Calculated properties

With DFT (r2SCAN), we obtain for the a-Zr0.6Si0.4O1.22N0.52/4H-SiC interface (remark: a learned potential made the glass) an insulator density of 4.147 g/cm³ and an insulator's optical permittivity of 4.102.

Calculations on the tungsten ditelluride/Mo0.25W0.75Se2 vdW heterojunction with HSE06 with r2SCAN's spin-orbit shift yield a computed lower sheet's gap of 1.741 eV and a computed upper sheet's gap of 1.139 eV.

Calculations on monoclinic Nb2Se(001) on a hexagonal SrAgP(10-12) substrate with r2SCAN+rVV10 yield a shortest distance across of 2.68 Å and an interface dipole of 0.28 eV.

With r2SCAN+rVV10, we obtain for Fm-3m Al(110) on P-3m1 La2O3(01-11) (remark: this method failed a lab check: work of separation) a work of separation of 1.09 J/m².

With r2SCAN with HSE06 band edges, we obtain for VN on InAlP2(110) (remark: this method failed a lab check: a barrier's change between two contacts on one III–V crystal; this method failed a lab check: a barrier's change between two nitrides or other such compounds on Si or Ge) an electron barrier of 1.06 eV and a hole barrier of 1.17 eV.

Calculations on germanium monosulfide monolayer supported on PtTe with r2SCAN+rVV10 with HSE06 band edges (remark: this method failed a lab check: a barrier's change between two contacts, against spectra) yield an electron barrier of 1.547 eV and a hole barrier of 0.852 eV.

Calculations on cubic cadmium selenide (110) on a cubic titanium cobalt antimonide (110) substrate with r2SCAN+rVV10 with HSE06 band edges yield a valence offset (film less substrate) of -1.17 eV and a conduction offset (film less substrate) of -1.18 eV.

With DFT (r2SCAN), we obtain for substitutional Ga on the Si site at the C54-TiSi2(311)/Si(111) interface (at a coverage of 0.43 × 10¹⁴ atoms cm⁻²) (remark: the contact is strongly strained; the reference site may not be converged; an idealized interface; this method failed its lab check) a segregation energy (from the interior of Si) of -1.03 eV and a segregation energy (from the interior of C54-TiSi2) of -0.74 eV.